Calculated properties

| Formula | Space group | Theory | Remark | Total energy with respect to the Pbam structure [meV/atom] |
|---|---|---|---|---|
| CsPo | Fm$\bar{3}$m, no. 225 | r²SCAN+SOC | doubtful: it includes the strain energy of another functional's geometry | 295.0 |